Compound & Symmetry & Case & Theory & Remark & Result \\
\hline
CuNi6Ge & #187 & neutral Ni vacancy defect (site 2 of 2), 24-atom cell & N12 & doubtful & net spin moment of the cell 2.586 μB \\
CaRbBrI2 & #11 & Se-for-Br substitution, 1 in 6 & PBEsol & - & net spin moment of the cell 1 μB \\
LiAg2SbSe4 & I-4 & Cd substituting for Ag (site 2 of 2), 1 in 8 & vdW-DF-C09 & doubtful & net spin moment of the cell 0.000 μB; largest spin moment on one atom 0.000 μB \\
delafossite InAgO2 & - & Cd-for-In substitution, 1 in 7 & DSH & doubtful & net spin moment of the cell 0.499 μB; largest spin moment on one atom 0.054 μB \\
chalcopyrite InAgS2 & - & Cr-for-Ag substitution, 1 in 8 & r²SCAN & - & net spin moment of the cell 4.926 μB; largest spin moment on one atom 3.928 μB \\
FeCa2SbO6 & #14 & Co-for-Fe substitution, 1 in 4 & r2SCAN+rVV10 & not the ground state & net spin moment of the cell 19 μB; largest spin moment on one atom 4.069 μB \\
Cd3Zn5Te8 & Cm & Sb substituting for Te (site 6 of 8), 1 in 24 & r2SCAN+D4 & doubtful: the moment doesn't fit the electron count, so bands are partly filled on this k-mesh & net spin moment of the cell 0.556 μB; largest spin moment on one atom 0.111 μB \\
CuI & - & neutral I vacancy defect in a sheet, 36-atom cell & optPBE-vdW & doubtful: the moment doesn't fit the electron count, so bands are partly filled on this k-mesh & net spin moment of the cell 0.547 μB; largest spin moment on one atom 0.052 μB \\
MnNaCs2H6 & #164 & neutral interstitial Cs, 60-atom cell & r2SCAN+rVV10 & - & net spin moment of the cell 11 μB; largest spin moment on one atom 1.615 μB \\
Ta2Zn3O8 & #15 & Sb-for-Zn substitution (site 2 of 2), 1 in 6 & PBEsol & - & net spin moment of the cell 1 μB; largest spin moment on one atom 0.126 μB \\
orthorhombic perovskite SnSrO3 & #62 & Cr-for-Sn substitution, 1 in 8 & vdW-DF-cx & - & net spin moment of the cell 2 μB; largest spin moment on one atom 1.828 μB \\
3C-GaP & - & Cu-for-Ga substitution, 1 in 27 & PBEsol & doubtful: the moment doesn't fit the electron count, so bands are partly filled on this k-mesh & net spin moment of the cell 0.750 μB; largest spin moment on one atom 0.115 μB \\